{"compound": "B4P2AsSb", "space_group": "Amm2", "system": "at 2.5 GPa", "method": "DFT-r2SCAN", "largest Sb–ligand distance in the first coordination shell [angstrom]": 2.185, "relative volume change [%]": -1.692}